r2SCAN+D3(BJ) gives LiInSSe (I212121) (+3% uniaxial strain along [100]) a low-frequency dielectric constant of 7.9. r2SCAN+D3(BJ)-ATM predicts that Ca5Se4Te (I4/m) (-2% biaxial strain in the (001) plane) has a low-frequency dielectric constant of 10.9. DFT (r2SCAN) gives SrAl4O7 (C2/c) a low-frequency dielectric constant of 7.2. DFT (r2SCAN) predicts that chalcopyrite MgSiP2 (I-42d) (+2% [110] uniaxial strain, lateral dimensions fixed) has a low-frequency dielectric constant of 10.3. DFT (r2SCAN) predicts that InAlP2 (I-42d) has a low-frequency dielectric constant of 11.0. r2SCAN+D3(BJ)-ATM predicts that BaO2 (Immm) has a low-frequency dielectric constant of 11.2. Measurements on BaO2 (C11, I4/mmm) find a static permittivity of 10.7 (at 2 MHz). DFT (r2SCAN) predicts that Ba2Mg2TeSe3 (Pm) has a low-frequency dielectric constant of 16.6. DFT (PBEsol) predicts that Ba3SrAsSbBr2 (Pm) (remark: doubtful) has a low-frequency dielectric constant of 16.9. DFT (r2SCAN) gives MgCd4S2Se3 (R3m) (under uniaxial strain of -3% in the [0001] direction) a low-frequency dielectric constant of 8.9. DFT (r2SCAN) gives Rb2HOBr (P21/m) a low-frequency dielectric constant of 5.8. DFT (PBEsol) gives ScBa2TaO6 (Amm2) (remark: doubtful) a low-frequency dielectric constant of 97.2. DFT (r2SCAN) predicts that Sr4SbTe2Cl (I4/mmm) ((100) biaxial strain, ε = -1.2%) has a low-frequency dielectric constant of 15.8. DFT (PBEsol) predicts that B2S3 (Cmc21) has a low-frequency dielectric constant of 8.6. DFT (PBEsol) predicts that K2O (Pnma) has a low-frequency dielectric constant of 11.9. Experimentally, K2O (Fm-3m) has a static permittivity of 16 (at 450 MHz). DFT (r2SCAN) predicts that RaSnF6 (R-3) has a low-frequency dielectric constant of 8.0. DFT (PBEsol) predicts that Ca2SnGeSe4 (P2/m) (-2.25% biaxial strain in (001), no Poisson relaxation) (remark: doubtful) has a low-frequency dielectric constant of 37.6.